clean W(110), reaction [C5H7O2]* + Hf(MeCp)2Me2 → Me* + [C5H7O2]Hf(MeCp)2Me* (Hf(MeCp)2Me2 = dimethylbis(methylcyclopentadienyl)hafnium) at a full inhibitor layer of acetylacetone (enol) (bound by Hacac → C5H7O2* + ½ H2; 2.7 per nm²), 1.48 nm² cell by r2SCAN+rVV10 (remark: an unconfirmed saddle) => Bader charge of the reacting W atom at the transition state 0.17 e, Bader charge of the reacting O atom at the transition state -1.25 e, Bader charge of the reacting Hf atom at the transition state 2.20 e, Bader charge of the reacting C atom at the transition state -0.49 e